- the reaction Mo((CH3)3CN)2(N(CH3)2)2* → Mo((CH3)3CN)2(N(CH3)2)* + N(CH3)2* on Mo(110) precovered with 1.7 N(CH3)2 per nm², 1.75 nm² cell: RPBE//rev-vdW-DF2 ETS relative to the gas-phase reactant 1.01 eV, ETS(covered) − ETS(clean), both relative to the gas phase 0.80 eV
- the reaction N2H4* → NH2NH* + H* on Ru(0001) precovered with 11.8 O per nm², 1.02 nm² cell: RPBE//rev-vdW-DF2 (remark: any barrier to entering the layer is left out) ETS relative to the gas-phase reactant 1.00 eV
- SiClI₃* → SiClI₂* + I* on the Si-terminated (10-11) surface of hexagonal MoSi₂: RPBE//rev-vdW-DF2 (remark: the saddle has no imaginary mode on a rigid slab) ETS relative to the gas-phase reactant 0.67 eV
- the reaction Ir(EtCp)(cod)* → Ir(EtCp)* + cod* on Ir(111) precovered with 5.0 O per nm², 1.61 nm² cell, cod: 1,5-cyclooctadiene: RPBE//rev-vdW-DF2 (remark: the barrier may be too high, as the path starts above the reactants' lowest state; any barrier to entering the layer is left out; DFT didn't follow the whole path) ETS relative to the gas-phase reactant 2.70 eV